The H_i[0] defect in alpha-LiAlO2 (28 atoms/cell) was studied in PBEsol (remark: doubtful), where its largest atomic spin magnetic moment equals 0.304 μ_B.